Computed values

PBE+D3(BJ) run on triclinic ordered Sb2Se1.5Te1.5 (No. 2) finished: unit-cell edge length a = 4.141 angstrom, lattice parameter b = 7.133 angstrom, c-axis lattice parameter = 10.17 angstrom
PBEsol run on ScTaH2 (Pmmm) finished: unit-cell edge length a = 3.021 angstrom, lattice parameter b = 3.024 angstrom, c-axis lattice parameter = 4.882 angstrom
PBE run on rhombohedral Al1 P1 Pt2 Ti2 (No. 160) finished: unit-cell edge length a = 4.189 angstrom, c-axis lattice parameter = 20.64 angstrom
PBEsol run on rhombohedral ordered CdSe0.25Te0.75 (No. 160), vanadium atom occupying a Cd lattice site (site 1 of 4), V doping level: 6.25% finished: unit-cell edge length a = 4.520 angstrom, c-axis lattice parameter = 44.11 angstrom, mean distance between the dopant and its 4 nearest neighbours = 2.659 angstrom, ΔV_atom/V_atom = -0.762 %